## CdGeN2 (R3m)
DFT-PBEsol results
ρ_calc: 6.565 g cm⁻³
mean distance to the closest neighbouring atom: 1.925 Å
length of lattice vector a: 3.293 Å
unit-cell parameter c: 17.22 Å
mean Cd-site bond distance (CN = 4): 2.185 Å